HSE06 (partly with r2SCAN force constants) + T-matrix and Boltzmann transport run on cubic BP, lithium interstitial (Li_{i}), charge state +1, free-carrier scattering neglected, defect concentration 1 × 10²⁰ cm⁻³, T = 300 K, RTA (remark: the same calculation in r2SCAN missed its lab check on dopants that give free carriers) finished: frequency below which phonons carry 50% of the heat = 4.9 THz, phonon mean free path at 50% cumulative thermal conductivity = 730 nm
r2SCAN + T-matrix and Boltzmann transport run on C [Fd-3m], interstitial Li, charge -1, no free-carrier scattering, 1e20 defects/cm³, 300 K, relaxation-time approximation (remark: this method missed its lab check on dopants that give free carriers) finished: frequency below which phonons carry 50% of the heat = 6.3 THz, phonon mean free path at 50% cumulative thermal conductivity = 1400 nm
HSE06 (partly with r2SCAN force constants) + T-matrix and Boltzmann transport run on 2H-AlN, selenium substitutional on nitrogen (SeN), charge state +1, free-carrier scattering neglected, defect concentration 1 × 10²⁰ cm⁻³, T = 300 K, RTA (remark: the same calculation in r2SCAN missed its lab check on dopants that give free carriers; the defect's scattering is probably a little low) finished: frequency below which phonons carry 50% of the heat = 3.3 THz, phonon mean free path at 50% cumulative thermal conductivity = 160 nm
r2SCAN + T-matrix and Boltzmann transport run on alpha-Al2O3 [R-3c, no. 167], indium substitutional on aluminum (InAl), q = -2, In relaxed off-site, no electron–phonon scattering, defect density 1e20 cm⁻³, T = 300 K, relaxation time approximation (remark: this method missed its lab check on dopants that give free carriers; the defect's scattering is probably a little low; may not be converged in the phonon mesh) finished: frequency below which phonons carry 50% of the heat = 4.7 THz, phonon mean free path at 50% cumulative thermal conductivity = 37 nm
PBEsol (partly with r2SCAN force constants) + T-matrix and Boltzmann transport run on zinc-blende GaAs [F-43m], Sb on Ga's site, charge +1, 1 unpaired electron, no free-carrier scattering, 1e20 defects/cm³, 300 K, relaxation-time approximation (remark: the same calculation in r2SCAN missed its lab check on dopants that give free carriers; the defect's scattering is probably a little low; leaves out scattering by the defect's spin or reorientation; from a small supercell, whose images affect the defect strongly) finished: frequency below which phonons carry 50% of the heat = 1.8 THz, phonon mean free path at 50% cumulative thermal conductivity = 90 nm
HSE06 (partly with r2SCAN force constants) + T-matrix and Boltzmann transport run on monoclinic Ga2O3, iron substitutional on gallium (FeGa), octahedral Ga site, charge +2, 3 unpaired electrons, no free-carrier scattering, 1e20 defects/cm³, 300 K, relaxation-time approximation (remark: the same calculation in r2SCAN missed its lab check on dopants that give free carriers; the defect's scattering is probably a little low; leaves out scattering by the defect's spin or reorientation; the change in the bonds probably reaches beyond the atoms calculated) finished: frequency below which phonons carry 50% of the heat = 2.1 THz, phonon mean free path at 50% cumulative thermal conductivity = 74 nm
PBEsol (partly with r2SCAN force constants) + T-matrix and Boltzmann transport run on 4H-SiC [P63mc], Sn on C's site, 4H polytype, hexagonal (h) C site, neutral, 1e20 defects/cm³, 300 K, relaxation-time approximation (remark: the same calculation in r2SCAN missed its lab check; from a small supercell, whose images affect the defect strongly) finished: frequency below which phonons carry 50% of the heat = 2.6 THz, phonon mean free path at 50% cumulative thermal conductivity = 400 nm
HSE06 (partly with r2SCAN force constants) + T-matrix and Boltzmann transport run on c-Si, substitutional erbium dopant (ErSi), q = -1, Er relaxed off-site, no electron–phonon scattering, defect density 1e20 cm⁻³, T = 300 K, relaxation time approximation (remark: the same calculation in r2SCAN missed its lab check on dopants that give free carriers; from a small supercell, whose images affect the defect strongly; rough, as an atom is too loosely held to be harmonic) finished: frequency below which phonons carry 50% of the heat = 4.0 THz, phonon mean free path at 50% cumulative thermal conductivity = 46 nm
PBEsol (partly with r2SCAN force constants) + T-matrix and Boltzmann transport run on indium gallium zinc oxide [R3m], substitutional Er impurity at the In site, ordered model, neutral, 1e20 defects/cm³, 300 K, relaxation-time approximation (remark: the same calculation in r2SCAN missed its lab check; the real, disordered material conducts heat much less well) finished: frequency below which phonons carry 50% of the heat = 1.5 THz, phonon mean free path at 50% cumulative thermal conductivity = 210 nm
r2SCAN + T-matrix and Boltzmann transport run on wurtzite GaN [P63mc], Sn on Ga's site, charge +1, no free-carrier scattering, 1e20 defects/cm³, 300 K, relaxation-time approximation (remark: this method missed its lab check on dopants that give free carriers; the defect's scattering is probably a little low) finished: frequency below which phonons carry 50% of the heat = 2.5 THz, phonon mean free path at 50% cumulative thermal conductivity = 500 nm
r2SCAN + T-matrix and Boltzmann transport run on zinc-blende GaP [F-43m, no. 216], antimony substitutional on gallium (SbGa), 1e20 neutral defects per cm³ at 300 K, in the relaxation time approximation (remark: this method missed its lab check; its structure depends on the supercell's size) finished: frequency below which phonons carry 50% of the heat = 2.4 THz, phonon mean free path at 50% cumulative thermal conductivity = 83 nm
HSE06 (partly with r2SCAN force constants) + T-matrix and Boltzmann transport run on zinc-blende GaSb [F-43m, no. 216], tellurium substitutional on antimony (TeSb), charge state +1, free-carrier scattering neglected, defect concentration 1 × 10²⁰ cm⁻³, T = 300 K, RTA (remark: the same calculation in r2SCAN missed its lab check on dopants that give free carriers; the defect's scattering is probably a little low) finished: frequency below which phonons carry 50% of the heat = 1.2 THz, phonon mean free path at 50% cumulative thermal conductivity = 650 nm